{"compound": "Hf2TiNbO8", "space_group": "I-4m2", "method": "DFT-PBE", "remark": "doubtful: the cell and its end members may not have kept one structure", "alloy formation enthalpy from the I41/amd parent compounds HfNbO4 and HfTiO4 [meV atom⁻¹]": -31.02}